Simulation summary

SiH(CH3)3(ads) → SiH(CH3)2(ads) + CH3(ads) on Si-covered Mo(110), initial Si coverage 10.7 atoms nm⁻², slab cell with a surface area of 1.12 nm² by rev-vdW-DF2 => length of the breaking Si-C bond in the transition state 2.44 Å, imaginary frequency of the transition state (magnitude, rigid slab) 116 1/cm, q_Bader(ads) at the TS -0.03 e, ZPVE correction to the forward barrier height -0.05 eV
decomposition of surface-bound cyclo[CH(SiCl2)CHCHCHCH] to surface cyclopentadienyl and surface SiCl2 on Ti5Si3(0001) terminated by both Si and Ti by rev-vdW-DF2 (remark: the saddle has no imaginary mode on a rigid slab; the program warned about an electronic state; the barrier may be too low, as DFT didn't follow the whole path) => length of the breaking Si-C bond in the transition state 2.42 Å, q_Bader(ads) at the TS -1.51 e, ZPVE correction to the forward barrier height 0.01 eV